monoclinic HfO2 (space group P21/c), In on Hf's site next to N on O's site, in its lowest form at each charge by HSE06 (remark: not checked against measurements) → V_rel (q = +4, EF = VBM) 13.7 Å^3, defect relaxation volume in charge state +4 at EF = E_CBM 14.0 Å^3, rate of change of the formation energy with equibiaxial tensile strain in (001), charge +4, Fermi level at the top of the valence band -94 meV/%, dE_f/dε (uniaxial stress ∥ [100], tensile ε > 0, q = +4, EF = E_VBM) -9 meV/%
alpha-Al2O3 (space group R-3c), Ga on Al's site next to a vacancy of O, in its lowest form at each charge by DD-r²SCAN (remark: not checked against measurements) → V_rel (q = +2, EF = VBM) 6.0 Å^3, defect relaxation volume in charge state +2 at EF = E_CBM 22.1 Å^3, rate of change of the formation energy with equibiaxial tensile strain in (001), charge +2, Fermi level at the top of the valence band -11 meV/%, lowest slope of formation energy vs. tensile strain among defect orientations, uniaxial stress along [100], charge +2, Fermi level at the valence band maximum -14 meV/%, formation energy change per unit tensile strain under [100] uniaxial stress, highest value over orientations, q = +2, EF at the valence band maximum 3 meV/%
wurtzite GaN (space group P6₃mc), Be-Cd pair (Be_Ga–Cd_Ga), in its lowest form at each charge by DD-r²SCAN (remark: the pair may not be bound; not checked against measurements) → V_rel (q = -2, EF = VBM) 2.5 Å^3, defect relaxation volume in charge state -2 at EF = E_CBM -9.6 Å^3, rate of change of the formation energy with equibiaxial tensile strain in (001), charge -2, Fermi level at the top of the valence band 3 meV/%, lowest slope of formation energy vs. tensile strain among defect orientations, uniaxial stress along [100], charge -2, Fermi level at the valence band maximum -4 meV/%, formation energy change per unit tensile strain under [100] uniaxial stress, highest value over orientations, q = -2, EF at the valence band maximum 6 meV/%